Calculated properties

Task: estimate the PBEsol result for Sc6WO12 (R-3) (+1.2% biaxial strain in the (0001) plane) (remark: doubtful).
Answer: hole effective mass (harmonic mean over directions) 1.050 m_0